HSE06 on r2SCAN+rVV10 geometries predicts that GaN, layered hexagonal, buckling suppressed by constraint, Y dopant on 50% of cation sites (σ = 0, single SQS configuration, Ga24Y24N48) (remark: this method missed its lab check) has a theoretical energy band gap (counting any defect levels) of 2.20 eV. DFT (r2SCAN) predicts that an N atom (bonded to 5 Ti at 2.09 to 2.15 Å and 1 La at 2.84 Å; bonded to the added La; in the electrode's outer plane) at La on Hf's site (2.8 Å into the monoclinic HfO2(010) from the electrode's outer plane) in a stack of TiN(001)/HfO2(010)/TiN(001) heterostructure with HfO2 in the monoclinic phase (remark: one small model of the interface; the stack has a lower, rebuilt form) has a topological (Bader) charge of N in the ground state of -1.75 e.